19H-silicon carbide, -0.5% equibiaxial strain in (10-10) by r²SCAN → electron effective mass m* 0.40 m_0; vs measured: unstrained SiC (alpha, wurtzite, P63mc): electron mass = 0.6 m_e (300 K)
titanium orthosilicate [C2], uniaxial [001] strain of +4.5% by MACE-MPA-0 (machine-learned potential) → average volume per atom 19.1 Å^3/atom